DFT results

Formula	Space group	System	Theory	DOS near EF (about ±0.2 eV) [states/eV per atom]
rock salt TaC	Fm3̄m	(110) surface, film thickness 9.4 Å	PBEsol	0.368